Relaxed structures from a DFT study of the aqueous cleavage of the Si-O bond of Si(OH)2F-OSiH3 (a cluster model of SiO2) by F⁻; 2 further explicit waters

They can include metastable forms and fragments. Learned potentials proposed many of the starting structures.

The reactants' complex (2 F, 9 H, 5 O and 2 Si atoms, charge -1, singlet), relaxed in B3LYP-D4 in a continuum of water:
18
pbc="F F F"
O 0.723 1.053 0.43
Si -0.457 0.323 -0.406
O -1.246 -0.829 0.399
F 0.224 -0.361 -1.714
O -1.497 1.414 -0.97
Si -1.972 2.976 -1.192
F 0.28 -2.481 1.502
O 1.95 -0.603 2.118
O 1.415 -3.147 -0.796
H 1.253 0.492 1.069
H -0.682 -1.535 0.871
H -1.62 3.398 -2.568
H -1.294 3.853 -0.208
H -3.439 3.043 -1.006
H 1.366 -1.397 1.942
H 2.835 -0.864 1.82
H 0.997 -2.931 0.077
H 1.164 -2.405 -1.367

The products' complex (2 F, 9 H, 5 O and 2 Si atoms, charge -1, singlet), relaxed in B3LYP-D4 in a continuum of water:
18
pbc="F F F"
O 2.291 0.055 -0.607
Si 1.414 1.371 -0.026
O 2.188 2.738 0.55
F 1.46 0.694 1.525
O -1.349 -1.019 0.845
Si -2.879 -1.423 0.369
F 1.336 2.05 -1.626
O 1.022 -2.383 0.043
O -0.274 1.265 0.011
H 2.459 0.097 -1.56
H 0.163 -2.028 0.349
H -3.879 -0.457 0.891
H -2.992 -1.461 -1.113
H -3.151 -2.77 0.922
H -0.976 -0.138 0.556
H -0.7 1.575 -0.802
H 1.529 -1.576 -0.194
H 2.338 3.409 -0.132

An intermediate (2 F, 9 H, 5 O and 2 Si atoms, charge -1, singlet), relaxed in B3LYP-D4 in a continuum of water:
18
pbc="F F F"
O -0.31 -0.153 1.599
Si -0.393 -0.073 -0.08
O 1.008 -0.01 -1.015
F -0.365 1.617 0.023
O -1.882 -0.045 -0.83
Si -2.896 -1.209 -1.395
F -0.36 -1.82 -0.163
O 3.07 1.491 0.017
O 1.936 1.245 2.603
H -0.298 -1.061 1.936
H 1.332 -0.883 -1.28
H -3.347 -2.121 -0.314
H -2.271 -2.009 -2.477
H -4.084 -0.513 -1.95
H 2.338 0.989 -0.417
H 3.003 2.389 -0.342
H 1.12 0.772 2.333
H 2.4 1.396 1.751
